{"formula": "MnP-type tungsten phosphide", "case": "(010) plane strained biaxially by -2%", "xc": "DFT-PBEsol", "DOS within ~0.2 eV of E_F [states/eV per atom]": 0.385, "strain energy [meV per atom]": 18.65, "average of the two in-plane principal stresses (tension taken as positive) [GPa]": -10.50}
{"formula": "BaCdIn3", "sg": "I-4m2", "xc": "r2SCAN+SOC", "DOS within ~0.2 eV of E_F [states/eV per atom]": 0.308}